Simulation summary

- Sc2TiFe2Si3 (Cmcm): DFT (PBE) magnetization M 0.0 Bohr magnetons per atom
- tetragonal Zr3Mn2 (I4/mmm, no. 139), spin-unpolarized: r2SCAN meta-GGA mass density 7.24 g cm⁻³, E_coh 4.57 eV per atom, D(EF) 0.793 per eV per atom
- MnRhSb (F-43m): r2SCAN meta-GGA (remark: the magnetic order is undecided) saturation magnetic polarisation Js 0.76 T, magnitude of the spin polarisation P at the Fermi energy 5 %, ferromagnetic stabilization energy relative to the lowest competing magnetic order 3 meV per magnetic atom; vs experiment: saturation moment per atom 1.21 μB (C1_b half-Heusler)
- monoclinic LiFeSi2O6 (Cc, no. 9): r2SCAN+U formation energy -2.6 eV per atom
- orthorhombic AuCl (Cmcm, no. 63): rev-vdW-DF2 volume per atom 25 Å^3/atom
- Mn4NBr5 (I41/a): r2SCAN+U+rVV10 mass density 4.09 g cm⁻³, energy above the convex hull of competing phases 97 meV atom⁻¹
- tetragonal rutile VO2: r2SCAN meta-GGA shear modulus 120 GPa, Young's modulus E 310 GPa
- monoclinic Na4TaO4Cl (C2/c, no. 15): DFT (PBE) formation energy -2.1 eV per atom
- tetragonal Cr5Ga3 (I4/mcm, no. 140): r2SCAN meta-GGA mass density 6.68 g cm⁻³, energy above the convex hull of competing phases 12 meV atom⁻¹, E_coh 3.33 eV per atom, D(EF) 0.49 per eV per atom
- LiCdSb (F-43m): r2SCAN+rVV10 magnetization M 0.0 Bohr magnetons per atom
- trigonal BaCaFe4O8 (P-31m, no. 162): r2SCAN+U mass density 4.48 g cm⁻³, energy above the convex hull of competing phases -23 meV atom⁻¹
- Ca2Ge2Bi (P4/mbm): r2SCAN meta-GGA formation energy -0.7 eV per atom